Relaxed structures from a DFT study of these cases:
- a Si dangling bond (backed by two Si and one Ge, a centre of the Pb family) with P in place of the Si near the interface of SiO2 on Si0.5Ge0.5(001) strained to Si
- a Si dangling bond (backed by two Si and one Ge, a centre of the Pb family) near the interface of SiO2 on Si0.5Ge0.5(001) strained to Si

They can include metastable forms and reference structures, such as a clean host or a free molecule. Learned potentials proposed many of the starting structures, and made any amorphous part.

A periodic cell (Ge44H5O69PSi88, charge -2), relaxed in r2SCAN:
207
Lattice="10.8886 0 0 0 10.8886 0 0.5626 0.159 30.5215" pbc="T T T"
O 2.864 8.166 0.111
O 8.383 2.673 0.248
Si 1.691 7.102 0.605
Si 3.928 9.323 0.642
Si 1.327 1.262 0.732
Si 4.395 4.155 0.656
Si 7.285 1.558 0.788
Si 7.505 7.37 0.79
Si 9.131 9.12 0.764
Si 9.439 3.79 0.865
Si 2.793 5.403 1.877
Si 8.31 5.499 2.009
Ge 5.617 8.246 1.958
Ge 0.136 8.251 1.974
Si 2.807 10.878 2.012
Ge 5.722 2.814 2.069
Si 8.276 10.826 2.132
Ge 0.101 2.64 2.194
Ge 4.203 6.772 3.323
Ge 4.216 1.391 3.375
Si 1.541 4.085 3.406
Ge 9.714 6.799 3.442
Si 1.498 9.555 3.448
Si 7.035 4.166 3.492
Si 6.886 9.557 3.501
Ge 9.613 1.271 3.583
Si 2.891 2.774 4.797
Ge 5.565 5.434 4.847
Si 2.88 8.181 4.756
Si 8.309 8.202 4.797
Si 8.323 2.779 4.873
Ge 0.175 5.39 4.864
Ge 0.151 10.807 4.944
Ge 5.536 10.892 4.887
Ge 1.566 1.382 6.242
Si 4.2 4.08 6.25
Ge 1.585 6.809 6.229
Ge 6.998 6.825 6.241
Si 4.161 9.5 6.241
Ge 6.978 1.39 6.265
Si 9.672 4.06 6.282
Si 9.614 9.478 6.284
Si 2.877 5.407 7.649
Si 8.308 5.397 7.629
Ge 0.16 8.172 7.645
Ge 5.592 8.213 7.648
Si 2.848 10.84 7.64
Si 8.294 10.851 7.648
Ge 0.171 2.744 7.68
Ge 5.594 2.775 7.664
Ge 4.191 1.351 9.028
Ge 9.657 6.764 9.04
Ge 9.638 1.34 9.074
Si 1.571 4.073 9.072
Si 7.005 4.084 9.068
Ge 4.21 6.798 9.072
Si 1.529 9.518 9.06
Si 6.976 9.538 9.072
Si 8.327 8.168 10.412
Si 2.906 2.741 10.462
Si 8.32 2.751 10.477
Ge 5.62 5.397 10.48
Ge 11.051 5.374 10.462
Si 2.87 8.205 10.458
Ge 11.034 10.824 10.486
Ge 5.569 10.873 10.451
Ge 1.584 1.337 11.86
Ge 6.942 1.383 11.884
Si 4.244 4.052 11.889
Si 9.68 4.054 11.889
Ge 1.571 6.764 11.858
Ge 7.036 6.795 11.872
Si 9.626 9.461 11.853
Si 4.182 9.559 11.86
Ge 11.009 8.109 13.244
Ge 5.609 8.233 13.194
Si 8.239 10.783 13.189
Ge 11.094 2.724 13.262
Si 2.932 5.395 13.262
Si 8.362 5.394 13.29
Si 2.881 10.864 13.327
Ge 5.587 2.772 13.392
Ge 9.633 1.229 14.504
Ge 4.29 6.845 14.634
Si 1.522 9.424 14.607
Si 1.618 4.063 14.661
Si 6.932 9.516 14.686
Ge 4.176 1.373 14.84
Si 7.053 4.128 14.755
Ge 9.663 6.761 14.768
Si 10.961 10.701 15.864
Si 8.397 2.63 15.971
Si 2.918 8.203 16.038
Ge 11.171 5.391 16.099
Ge 5.843 5.692 16.114
Si 8.291 8.223 16.085
Si 3.042 2.984 16.223
Ge 5.603 10.841 16.201
O 1.094 0.875 16.587
Si 10.107 3.602 17.249
Si 7.33 1.133 17.439
Si 4.258 4.589 17.352
Si 1.886 6.588 17.415
P 3.909 9.693 17.432
Si 9.462 9.74 17.369
Si 0.83 1.995 17.719
O 2.324 2.644 17.724
Ge 6.944 7.181 17.77
O 3.103 5.617 17.943
O 8.432 10.905 17.947
O 5.043 3.952 18.639
H 9.678 3.981 18.61
O 1.151 7.189 18.748
O 10.032 8.957 18.709
O 6.854 1.995 18.754
Si 5.308 8.593 18.772
O 0.365 1.2 19.058
Si 6.356 3.399 19.384
O 7.571 4.481 19.442
Si 10.668 7.66 19.446
O 9.62 6.41 19.463
Si 8.032 6.041 19.648
O 5.918 9.864 19.652
O 4.648 7.605 19.929
Si 10.948 1.228 20.63
O 5.881 3.113 20.894
O 9.354 1.173 20.984
O 11.057 8.123 20.955
O 0.686 2.594 21.2
Si 5.642 10.409 21.154
O 4.662 0.798 21.263
O 7.805 6.337 21.255
O 0.718 10.77 21.268
O 3.281 2.983 21.514
Si 4.536 7.687 21.545
Si 4.739 2.348 21.727
O 7.051 10.871 21.777
O 1.602 4.967 21.906
Si 10.943 9.43 21.895
O 3.028 7.28 21.969
O 4.938 9.2 21.987
Si 8.596 0.247 22.087
Si 1.805 3.349 22.072
O 9.362 9.711 22.144
O 5.511 6.666 22.33
Si 6.999 6.127 22.646
Si 2.341 6.085 22.812
O 6.968 4.572 23.125
O 5.223 2.518 23.269
O 0.785 9.164 23.307
O 8.706 0.97 23.522
O 1.562 2.835 23.583
O 3.494 5.274 23.611
O 1.347 6.69 23.928
O 7.615 6.983 23.885
Si 6.206 3.511 24.096
H 2 3.266 24.326
Si 0.636 8.04 24.456
O 9.979 7.706 24.681
O 7.225 2.59 24.943
Si 8.101 1.229 24.989
O 5.336 4.362 25.164
Si 3.928 5.14 25.154
Si 8.544 7.223 25.193
O 7.197 10.832 25.432
O 2.745 4.244 25.817
O 4.07 6.6 25.813
O 1.282 8.561 25.825
O 9.355 1.466 25.98
O 8.701 5.83 26.018
O 7.967 8.395 26.162
O 5.447 8.859 26.22
H 2.768 10.558 26.272
Si 6.892 9.584 26.436
O 0.781 2.707 26.668
Si 4.555 7.685 26.92
Si 2.108 9.421 26.925
Si 10.171 2.251 27.134
Si 2.055 3.588 27.131
O 9.362 3.625 27.462
Si 8.981 5.207 27.495
O 3.244 8.412 27.534
O 3.158 2.644 27.831
O 5.316 4.183 27.918
O 6.935 10.199 27.934
O 5.424 6.86 28.016
O 1.093 9.978 28.049
O 1.646 4.793 28.109
O 5.407 1.471 28.249
O 10.214 6.043 28.164
O 10.343 1.192 28.348
O 7.621 5.381 28.342
Si 4.605 2.847 28.53
Si 6.035 5.475 28.616
Si 6.175 0.254 29.021
Si 0.591 5.554 29.075
Si 11.025 10.789 29.083
O 9.924 9.771 29.696
O 1.406 6.75 29.787
O 5.106 10.228 29.821
H 7.757 7.291 29.881
O 7.257 0.948 29.983
O 4.461 3.149 30.109
O 10.892 4.49 30.12
O 5.753 5.408 30.209
H 2.472 2.332 30.269
O 0.974 0.388 30.359

A periodic cell (Ge44H5O69PSi88, charge -1, net moment 1 μB), relaxed in r2SCAN:
207
Lattice="10.8886 0 0 0 10.8886 0 0.5626 0.159 30.5215" pbc="T T T"
O 2.863 8.16 0.124
O 8.38 2.669 0.254
Si 4.395 4.153 0.644
Si 1.688 7.092 0.596
Si 3.931 9.32 0.635
Si 1.32 1.251 0.72
Si 7.283 1.549 0.78
Si 7.504 7.359 0.78
Si 9.135 9.113 0.757
Si 9.442 3.788 0.853
Si 2.797 5.4 1.876
Si 8.312 5.497 2.007
Ge 0.138 8.24 1.972
Ge 5.619 8.238 1.954
Si 2.808 10.876 2.009
Ge 5.72 2.806 2.061
Si 8.278 10.823 2.13
Ge 0.106 2.64 2.185
Ge 4.206 6.768 3.319
Ge 4.217 1.387 3.37
Si 1.54 4.084 3.405
Ge 9.716 6.794 3.44
Si 1.497 9.552 3.443
Si 7.029 4.161 3.486
Si 6.884 9.553 3.497
Ge 9.62 1.269 3.573
Si 2.893 2.768 4.797
Ge 5.564 5.433 4.844
Si 2.883 8.178 4.755
Si 8.311 8.196 4.8
Si 8.326 2.771 4.868
Ge 0.177 5.392 4.864
Ge 0.151 10.808 4.94
Ge 5.536 10.894 4.884
Ge 1.563 1.38 6.239
Si 4.201 4.079 6.248
Ge 1.583 6.811 6.228
Ge 6.991 6.822 6.238
Si 4.163 9.503 6.238
Ge 6.976 1.39 6.261
Si 9.672 4.061 6.276
Si 9.617 9.48 6.283
Si 8.31 5.4 7.631
Ge 0.161 8.17 7.649
Ge 5.592 8.211 7.649
Si 2.849 10.845 7.64
Ge 0.172 2.742 7.679
Ge 5.595 2.773 7.665
Si 2.88 5.412 7.652
Si 8.297 10.856 7.651
Ge 4.193 1.352 9.028
Ge 9.661 6.763 9.041
Ge 9.642 1.341 9.076
Si 1.567 4.075 9.071
Si 7.002 4.086 9.07
Ge 4.215 6.8 9.073
Si 1.526 9.52 9.061
Si 6.973 9.54 9.072
Si 8.328 8.168 10.414
Si 2.906 2.741 10.463
Si 8.321 2.75 10.48
Ge 5.62 5.403 10.484
Ge 11.05 5.377 10.465
Si 2.87 8.205 10.461
Ge 11.036 10.831 10.489
Ge 5.568 10.879 10.455
Ge 1.581 1.345 11.865
Ge 6.937 1.389 11.885
Si 4.243 4.058 11.89
Si 9.681 4.057 11.892
Ge 1.565 6.769 11.86
Ge 7.033 6.801 11.876
Si 9.626 9.467 11.851
Si 4.185 9.562 11.866
Ge 11.006 8.112 13.247
Ge 5.609 8.233 13.202
Si 8.236 10.791 13.191
Ge 11.091 2.724 13.272
Si 2.931 5.404 13.269
Si 8.364 5.401 13.296
Si 2.882 10.873 13.332
Ge 5.586 2.776 13.394
Ge 9.631 1.232 14.51
Ge 4.294 6.846 14.64
Si 1.52 9.427 14.608
Si 1.615 4.068 14.666
Si 6.932 9.519 14.688
Ge 4.181 1.376 14.842
Si 7.051 4.131 14.756
Ge 9.665 6.766 14.773
Si 10.966 10.709 15.871
Si 8.396 2.635 15.978
Si 2.919 8.205 16.041
Ge 11.168 5.394 16.107
Ge 5.844 5.695 16.122
Si 8.29 8.226 16.091
Si 3.042 2.984 16.229
Ge 5.602 10.843 16.206
O 1.098 0.89 16.581
Si 10.106 3.605 17.259
Si 7.327 1.139 17.446
Si 4.26 4.588 17.358
Si 1.884 6.592 17.421
P 3.906 9.698 17.43
Si 9.466 9.743 17.375
Si 0.83 1.998 17.727
O 2.323 2.65 17.728
Ge 6.943 7.189 17.777
O 3.102 5.618 17.935
O 8.432 10.909 17.938
O 5.044 3.951 18.64
H 9.674 3.989 18.616
O 1.152 7.195 18.749
O 10.037 8.961 18.708
O 6.854 2 18.755
Si 5.304 8.601 18.78
O 0.36 1.192 19.053
Si 6.358 3.403 19.391
O 7.571 4.488 19.43
O 9.621 6.415 19.457
Si 10.67 7.664 19.454
O 5.913 9.875 19.647
Si 8.036 6.044 19.654
O 4.646 7.609 19.927
Si 10.951 1.228 20.632
O 5.887 3.119 20.898
O 9.358 1.176 20.985
O 11.059 8.126 20.959
O 0.694 2.599 21.181
Si 5.643 10.417 21.155
O 4.665 0.806 21.26
O 7.807 6.337 21.254
O 0.723 10.772 21.269
O 3.285 2.992 21.506
Si 4.536 7.691 21.547
Si 4.74 2.354 21.73
O 7.055 10.875 21.77
O 1.603 4.971 21.904
Si 10.946 9.434 21.902
O 3.028 7.284 21.968
O 4.94 9.205 21.983
Si 8.598 0.25 22.089
Si 1.807 3.353 22.064
O 9.364 9.714 22.144
O 5.514 6.67 22.325
Si 6.999 6.128 22.648
Si 2.342 6.088 22.812
O 6.967 4.574 23.127
O 5.221 2.523 23.272
O 0.787 9.165 23.312
O 8.705 0.972 23.523
O 1.561 2.83 23.571
O 3.499 5.276 23.608
O 1.354 6.692 23.932
O 7.619 6.986 23.882
Si 6.207 3.514 24.099
H 1.999 3.255 24.316
Si 0.64 8.04 24.46
O 9.984 7.702 24.688
O 7.225 2.591 24.946
Si 8.097 1.227 24.99
O 5.338 4.365 25.168
Si 3.927 5.138 25.151
Si 8.546 7.222 25.192
O 7.191 10.83 25.429
O 2.745 4.235 25.809
O 4.061 6.595 25.82
O 1.284 8.563 25.83
O 9.347 1.456 25.99
O 8.696 5.826 26.017
O 7.967 8.392 26.162
O 5.444 8.853 26.217
H 2.767 10.563 26.285
Si 6.89 9.579 26.427
O 0.778 2.698 26.664
Si 4.553 7.682 26.919
Si 2.111 9.42 26.929
Si 10.169 2.245 27.133
Si 2.053 3.58 27.12
O 9.364 3.622 27.467
Si 8.979 5.203 27.49
O 3.246 8.412 27.541
O 3.155 2.638 27.829
O 5.314 4.179 27.92
O 6.933 10.193 27.93
O 5.424 6.859 28.019
O 1.647 4.786 28.102
O 1.096 9.971 28.062
O 10.21 6.041 28.164
O 5.407 1.47 28.254
O 7.623 5.376 28.345
O 10.347 1.191 28.355
Si 4.6 2.844 28.526
Si 6.036 5.473 28.609
Si 6.174 0.248 29.012
Si 0.591 5.547 29.061
Si 11.02 10.782 29.081
O 9.915 9.762 29.694
O 1.407 6.741 29.784
O 5.107 10.223 29.82
H 7.761 7.284 29.87
O 7.258 0.932 29.984
O 4.45 3.147 30.108
O 10.897 4.485 30.115
H 2.464 2.307 30.245
O 5.756 5.405 30.207
O 0.954 0.367 30.378

A periodic cell (Ge44H5O69PSi88), relaxed in r2SCAN:
207
Lattice="10.8886 0 0 0 10.8886 0 0.5626 0.159 30.5215" pbc="T T T"
O 2.861 8.154 0.134
O 8.375 2.664 0.26
Si 4.394 4.148 0.632
Si 1.685 7.082 0.587
Si 3.932 9.315 0.626
Si 1.314 1.24 0.708
Si 7.279 1.54 0.771
Si 9.442 3.784 0.841
Si 7.502 7.348 0.767
Si 9.137 9.105 0.75
Si 2.798 5.394 1.873
Ge 5.62 8.228 1.947
Si 8.312 5.494 2.005
Ge 0.138 8.23 1.969
Si 2.807 10.872 2.004
Ge 5.716 2.799 2.053
Si 8.279 10.82 2.125
Ge 0.108 2.638 2.177
Ge 4.208 6.761 3.313
Ge 4.217 1.381 3.364
Si 1.537 4.081 3.403
Ge 9.716 6.787 3.437
Si 1.494 9.547 3.439
Si 7.022 4.155 3.481
Si 6.881 9.548 3.492
Ge 9.626 1.264 3.562
Si 2.893 2.76 4.797
Ge 5.56 5.431 4.841
Si 2.883 8.172 4.754
Si 8.311 8.188 4.804
Si 8.327 2.76 4.864
Ge 0.177 5.393 4.862
Ge 0.15 10.807 4.937
Ge 5.535 10.894 4.88
Ge 1.557 1.377 6.237
Si 4.202 4.077 6.247
Ge 1.579 6.811 6.227
Ge 6.983 6.818 6.235
Si 4.165 9.504 6.234
Ge 6.971 1.388 6.258
Si 9.673 4.061 6.271
Si 9.62 9.479 6.282
Si 8.311 5.403 7.634
Si 2.849 10.848 7.642
Ge 0.171 2.738 7.681
Ge 5.595 2.767 7.669
Si 2.881 5.416 7.656
Ge 0.16 8.165 7.654
Ge 5.591 8.207 7.652
Si 8.3 10.859 7.657
Ge 4.194 1.35 9.031
Ge 9.665 6.759 9.046
Ge 9.647 1.34 9.081
Si 1.563 4.075 9.072
Si 6.997 4.087 9.074
Ge 4.219 6.798 9.077
Si 1.522 9.522 9.064
Si 6.969 9.54 9.074
Si 8.326 8.163 10.42
Si 2.905 2.739 10.467
Si 8.32 2.747 10.487
Ge 5.619 5.408 10.492
Ge 11.049 5.377 10.472
Si 2.869 8.201 10.468
Ge 11.038 10.836 10.497
Ge 5.567 10.884 10.464
Ge 1.577 1.351 11.874
Ge 6.931 1.393 11.892
Si 4.24 4.061 11.895
Si 9.681 4.057 11.9
Ge 1.558 6.773 11.866
Ge 7.029 6.804 11.885
Si 9.625 9.471 11.853
Si 4.188 9.562 11.874
Ge 5.606 8.231 13.214
Si 8.232 10.796 13.196
Ge 11.087 2.721 13.286
Si 2.928 5.41 13.278
Si 8.364 5.406 13.305
Ge 11.001 8.113 13.255
Si 2.882 10.878 13.341
Ge 5.583 2.778 13.402
Ge 9.626 1.231 14.519
Si 1.518 9.428 14.613
Si 1.611 4.07 14.675
Ge 4.295 6.843 14.651
Si 6.93 9.521 14.695
Si 7.048 4.132 14.763
Ge 9.665 6.767 14.783
Ge 4.183 1.377 14.85
Si 10.967 10.713 15.881
Si 8.394 2.636 15.987
Si 2.918 8.204 16.047
Ge 11.166 5.394 16.118
Ge 5.845 5.696 16.135
Si 8.289 8.227 16.101
Si 3.04 2.983 16.239
Ge 5.6 10.843 16.215
O 1.099 0.904 16.572
Si 10.103 3.606 17.27
Si 4.26 4.586 17.369
Si 1.882 6.595 17.431
P 3.901 9.701 17.431
Si 9.469 9.745 17.387
Si 7.324 1.14 17.456
Si 0.828 1.997 17.736
O 2.32 2.653 17.733
Ge 6.942 7.194 17.789
O 3.1 5.617 17.933
O 8.43 10.91 17.936
O 5.043 3.949 18.646
H 9.666 3.994 18.623
O 10.039 8.96 18.712
O 6.851 2.001 18.759
O 1.151 7.198 18.754
Si 5.298 8.605 18.789
O 0.353 1.177 19.047
Si 6.356 3.403 19.403
O 7.568 4.49 19.427
O 9.621 6.416 19.456
Si 10.67 7.665 19.465
O 5.907 9.881 19.646
Si 8.038 6.042 19.664
O 4.639 7.609 19.926
Si 10.951 1.224 20.633
O 5.887 3.118 20.907
O 9.358 1.174 20.984
O 11.058 8.127 20.967
O 0.698 2.601 21.16
Si 5.642 10.418 21.161
O 4.663 0.806 21.265
O 7.808 6.335 21.259
O 0.725 10.771 21.271
O 3.285 2.994 21.505
Si 4.531 7.688 21.55
Si 4.736 2.354 21.738
O 7.057 10.873 21.767
O 1.6 4.971 21.898
Si 10.948 9.437 21.912
O 3.024 7.283 21.968
O 4.941 9.201 21.982
Si 8.599 0.251 22.092
Si 1.804 3.353 22.056
O 9.367 9.716 22.15
O 5.511 6.663 22.318
Si 6.995 6.124 22.652
Si 2.338 6.085 22.811
O 6.965 4.571 23.13
O 5.217 2.522 23.279
O 0.789 9.165 23.32
O 8.702 0.977 23.524
O 1.547 2.824 23.559
O 3.496 5.274 23.605
O 1.35 6.688 23.932
O 7.609 6.985 23.884
Si 6.204 3.513 24.104
H 1.987 3.243 24.306
Si 0.636 8.034 24.462
O 9.979 7.698 24.682
Si 8.091 1.225 24.991
O 7.221 2.589 24.954
Si 3.922 5.134 25.148
O 5.336 4.368 25.171
Si 8.543 7.219 25.189
O 7.187 10.825 25.425
O 2.742 4.225 25.803
O 4.048 6.589 25.825
O 1.274 8.55 25.839
O 9.339 1.447 25.997
O 8.694 5.821 26.014
O 7.966 8.387 26.164
O 5.441 8.846 26.213
H 2.754 10.56 26.28
Si 6.887 9.572 26.42
O 0.773 2.69 26.664
Si 4.546 7.679 26.916
Si 2.106 9.415 26.926
Si 10.163 2.24 27.132
Si 2.049 3.573 27.112
O 9.363 3.617 27.473
Si 8.974 5.198 27.484
O 3.245 8.414 27.545
O 3.148 2.632 27.829
O 5.309 4.174 27.922
O 6.929 10.185 27.926
O 5.416 6.857 28.021
O 1.645 4.78 28.096
O 1.096 9.965 28.068
O 10.203 6.037 28.166
O 5.405 1.468 28.257
O 7.619 5.373 28.345
O 10.344 1.19 28.363
Si 4.593 2.84 28.52
Si 6.032 5.471 28.601
Si 6.172 0.241 29.001
Si 0.589 5.542 29.049
Si 11.014 10.776 29.076
O 9.907 9.755 29.692
O 1.404 6.733 29.781
O 5.105 10.219 29.818
H 7.766 7.275 29.858
O 7.256 0.917 29.984
O 4.44 3.142 30.107
O 10.901 4.481 30.113
H 2.457 2.291 30.228
O 5.756 5.401 30.205
O 0.939 0.349 30.39

A periodic cell (Ge44H5O69PSi88), relaxed in HSE06:
207
Lattice="10.8886 0 0 0 10.8886 0 0.5626 0.159 30.5215" pbc="T T T"
O 2.873 8.148 0.151
O 8.378 2.667 0.278
Si 4.405 4.159 0.632
Si 1.699 7.077 0.598
Si 3.941 9.31 0.64
Si 1.326 1.225 0.712
Si 7.284 1.54 0.778
Si 7.519 7.347 0.786
Si 9.152 9.109 0.758
Si 9.446 3.783 0.855
Si 2.815 5.4 1.883
Si 8.319 5.491 2.022
Ge 0.147 8.227 1.976
Ge 5.632 8.225 1.957
Si 2.806 10.857 2.017
Ge 5.717 2.798 2.056
Si 8.284 10.819 2.129
Ge 0.122 2.632 2.177
Ge 4.218 6.763 3.323
Ge 4.218 1.379 3.365
Si 1.55 4.079 3.403
Ge 9.724 6.787 3.445
Si 7.024 4.152 3.487
Si 1.499 9.538 3.452
Si 6.891 9.548 3.497
Ge 9.634 1.264 3.565
Si 2.899 2.76 4.8
Ge 5.566 5.429 4.847
Si 2.891 8.169 4.762
Si 8.318 8.189 4.806
Si 8.333 2.76 4.864
Ge 0.188 5.389 4.862
Ge 0.154 10.804 4.941
Ge 5.54 10.894 4.879
Ge 1.563 1.376 6.237
Si 4.205 4.076 6.25
Ge 1.587 6.806 6.23
Ge 6.99 6.817 6.236
Si 4.17 9.505 6.236
Ge 6.978 1.386 6.257
Si 9.678 4.06 6.268
Si 9.622 9.479 6.285
Si 8.318 5.401 7.631
Si 2.855 10.847 7.641
Ge 0.174 2.737 7.679
Ge 5.601 2.767 7.666
Si 2.887 5.412 7.658
Ge 0.165 8.164 7.65
Ge 5.596 8.207 7.65
Si 8.304 10.858 7.656
Ge 4.199 1.351 9.027
Ge 9.669 6.759 9.043
Ge 9.65 1.34 9.078
Si 1.567 4.073 9.07
Si 7.003 4.087 9.069
Ge 4.222 6.8 9.075
Si 1.527 9.521 9.059
Si 6.974 9.54 9.072
Si 8.33 8.164 10.413
Si 2.908 2.739 10.46
Si 8.322 2.748 10.482
Ge 5.625 5.407 10.485
Ge 11.054 5.379 10.467
Si 2.871 8.203 10.463
Ge 11.041 10.835 10.49
Ge 5.572 10.885 10.459
Si 9.627 9.471 11.845
Ge 1.582 1.349 11.865
Ge 6.934 1.394 11.889
Si 4.243 4.061 11.885
Si 9.681 4.059 11.889
Ge 1.562 6.775 11.863
Ge 7.032 6.805 11.877
Si 4.187 9.565 11.865
Ge 11.003 8.118 13.249
Ge 5.604 8.232 13.2
Si 8.236 10.791 13.187
Ge 11.088 2.722 13.27
Si 2.934 5.409 13.267
Si 8.366 5.405 13.294
Si 2.885 10.877 13.332
Ge 5.58 2.778 13.394
Ge 9.632 1.231 14.505
Ge 4.296 6.844 14.64
Si 1.524 9.432 14.608
Si 1.614 4.069 14.655
Si 7.049 4.134 14.748
Si 6.928 9.519 14.68
Ge 4.181 1.374 14.844
Ge 9.662 6.77 14.77
Si 10.968 10.714 15.871
Si 8.393 2.635 15.963
Si 2.923 8.205 16.039
Ge 11.17 5.395 16.091
Ge 5.848 5.699 16.121
Si 8.277 8.222 16.086
Si 3.031 2.984 16.224
Ge 5.599 10.835 16.203
O 1.091 0.889 16.59
Si 10.101 3.61 17.238
Si 4.256 4.585 17.349
Si 7.325 1.142 17.433
Si 1.882 6.592 17.412
P 3.909 9.698 17.422
Si 9.459 9.741 17.359
Si 0.821 2.006 17.727
O 2.31 2.66 17.713
Ge 6.939 7.19 17.783
O 3.1 5.618 17.91
O 8.431 10.912 17.905
O 5.048 3.95 18.619
H 9.653 4.014 18.581
O 6.853 2.01 18.729
O 1.139 7.19 18.727
O 10.032 8.948 18.673
Si 5.298 8.605 18.788
O 11.229 1.222 19.054
Si 6.354 3.403 19.382
O 7.565 4.489 19.417
Si 10.665 7.667 19.441
O 9.616 6.42 19.454
O 5.9 9.883 19.642
Si 8.039 6.036 19.66
O 4.648 7.614 19.931
Si 10.945 1.249 20.638
O 5.873 3.115 20.879
O 11.061 8.15 20.93
O 9.357 1.195 20.998
O 0.693 2.615 21.179
Si 5.641 10.421 21.154
O 4.662 0.807 21.257
O 7.807 6.322 21.252
O 0.72 10.789 21.254
O 3.28 2.99 21.506
Si 4.543 7.696 21.553
Si 4.733 2.353 21.724
O 7.058 10.876 21.753
O 1.609 4.976 21.912
Si 10.947 9.45 21.883
O 3.039 7.282 21.967
O 4.942 9.21 21.98
Si 8.596 0.254 22.086
Si 1.807 3.359 22.067
O 9.366 9.722 22.119
O 5.531 6.687 22.327
Si 7.007 6.128 22.652
Si 2.345 6.096 22.815
O 6.955 4.578 23.131
O 5.222 2.523 23.258
O 0.783 9.176 23.29
O 8.694 0.951 23.53
O 1.558 2.83 23.568
O 3.495 5.29 23.617
O 1.352 6.712 23.921
O 7.646 6.977 23.878
Si 6.199 3.509 24.093
H 1.978 3.262 24.315
Si 0.645 8.062 24.446
O 9.994 7.728 24.698
O 7.218 2.585 24.934
Si 8.089 1.225 24.99
O 5.322 4.344 25.166
Si 3.922 5.132 25.154
Si 8.562 7.231 25.19
O 7.186 10.835 25.447
O 2.735 4.237 25.811
O 4.071 6.58 25.834
O 1.303 8.596 25.803
O 9.339 1.466 25.987
O 8.723 5.841 26.02
O 7.964 8.396 26.154
O 5.446 8.844 26.227
H 2.785 10.584 26.313
Si 6.887 9.576 26.429
O 0.781 2.687 26.671
Si 4.552 7.675 26.922
Si 2.119 9.428 26.922
Si 10.168 2.244 27.127
Si 2.052 3.574 27.117
O 9.376 3.626 27.468
Si 8.99 5.206 27.486
O 3.243 8.407 27.534
O 3.162 2.644 27.827
O 5.335 4.17 27.928
O 6.921 10.185 27.936
O 5.415 6.852 28.03
O 1.641 4.768 28.11
O 1.092 9.959 28.056
O 10.215 6.036 28.18
O 10.343 1.18 28.346
O 5.403 1.47 28.282
O 7.63 5.386 28.335
Si 4.601 2.849 28.526
Si 6.047 5.472 28.603
Si 6.174 0.243 29.016
Si 0.596 5.537 29.064
Si 11.019 10.774 29.067
O 9.922 9.756 29.703
O 1.422 6.717 29.797
O 5.115 10.224 29.842
H 7.79 7.261 29.879
O 7.261 0.919 29.992
O 4.432 3.169 30.105
O 10.899 4.49 30.131
O 5.778 5.401 30.206
H 2.511 2.267 30.253
O 0.952 0.359 30.368
